Computed values

Crystal  Symmetry  Method  Formation energy [eV per atom]
MgPd2Al  No. 225  r2SCAN-L  -0.8
Nb3W5  No. 25  PET-OMAD-S (machine-learned potential)  0.1
CsSnS3  No. 2  PBEsol  -0.8
Cs2RbKClF3  No. 6  r2SCAN  -2.7